Calculated properties

Within r²SCAN, cubic KRaEuWO6 [F-43m, cubic] is found to have an on-site magnetic moment m_Eu of 5.93 Bohr magnetons.